First-principles data

Crystal; Space group; System; Method; Result
ordered Si₀.₅Ge₀.₄Sn₀.₁; Imm2; at 6 GPa; PET-OMat-S (machine-learned potential); V/N 21 Å³/atom
Ag1 H4 Li3 Se4; P2; -; GGA-PBEsol; E_form -0.5 eV/atom